First-principles data

r²SCAN gives a neutral native B interstitial in hexagonal MoZr₂B₆ (P6/mmm, #191) (supercell size: 27 atoms) a largest shift of a host atom of 0.308 Å.
GGA-PBEsol gives Pb4SnTe5 (Immm) (remark: without LO-TO splitting) a highest zone-center phonon of 115 cm-1.
SG4 gives the (001) tetragonal MoNb₂ surface (I4/mmm, #139) (14.6-Å-thick slab) a density of states within about 0.2 eV of the Fermi level of 1.015 states/eV per atom.
vdW-DF2 gives Au substituting for Ru in WRuNi2 (I-4m2) (1 in 8) (remark: doubtful: it includes the strain energy of another functional's geometry) a substitution energy of 0.9 eV.
HSE gives a neutral Sb monovacancy in rhombohedral YLaAsSb (R3m, #160) (28-atom host supercell, chemical potentials taken from the elemental phases) (remark: doubtful: it includes the strain energy of another functional's geometry) a formation energy of 3.1 eV.
GGA-PBEsol predicts that the (010) monoclinic Al₃B₂P₄As surface (Cm, #8) (7.1-Å-thick slab) has an electron affinity of 4.5 eV.
DFT-LDA predicts that rhombohedral TaCaN₂ (R3̄m, #166) has a density of states within about 0.2 eV of the Fermi level of 0.337 states/eV per atom and a mean Fermi velocity of 5.746 10⁵ m/s.
GGA-PBEsol predicts that Ti2VSn (P4/mmm) has a density of states within about 0.2 eV of the Fermi level of 0.814 states/eV per atom, a mean Fermi velocity of 2.972 10⁵ m/s, a shear modulus (Hill average) of 60.71 GPa, a Young's modulus (Hill average) of 158.3 GPa, an elastic constant C11 of 193.8 GPa and an elastic constant C12 of 112.4 GPa.
DFT-LDA predicts that a Zn dopant on a Cu site in cubic CuPt₇ (Fm3̄m, #225) (1/4 substitution) has a density of states within about 0.4 eV of the Fermi level of 1.115 states/eV per atom.
HISS gives CaYAsS (R3m) a calculated band gap of 1.3 eV.
HISS predicts that a (100) film of YInGaN3 (about 11 Å thick (on the ordered crystal's own axes)) has a calculated band gap of 2.9 eV.
DFT-LDA predicts that the (001) orthorhombic GaIrY surface (Pnma, #62) (7.7-Å-thick slab) has a work function of 2.7 eV.
GGA-PBEsol predicts that monoclinic InCu₂Pd₈ (C2/m, #12) has a volume of 14 Å³/atom.
GGA-PBEsol predicts that tetragonal GaZn₂CaSi (I4̄m2, #119) has a lowest optical phonon at the zone centre (negative if imaginary) of 81.71 cm⁻¹.
DFT-LDA gives a Co dopant on a Fe site in tetragonal IrFeYSi₂ (I4̄m2, #119) (1/5 substitution) (remark: doubtful: it includes the strain energy of another functional's geometry) a substitution energy of -0.2 eV.
PBEsol+SOC predicts that a neutral Al monovacancy (site 2 of 2) in orthorhombic ordered Ga₀.₂₅Al₀.₇₅P (Amm2, #38) (supercell size: 32 atoms) (remark: doubtful: the moment doesn't fit the electron count, so bands are partly filled on this k-mesh) has a net spin moment of the cell of 1.554 μB, a largest spin moment on one atom of 0.225 μB and a largest orbital moment on one atom, in size of 0.001 μB.